Simulation summary

Ba₃Sr₂Ta₂Nb₂O₁₅ [P3m1]; PBE (remark: doubtful: it includes the strain energy of another functional's geometry); ΔH_mix relative to Ba₅Ta₂Nb₂O₁₅ (P-3m1) and Sr₅Ta₂Nb₂O₁₅ (P-3m1) 9.332 meV/atom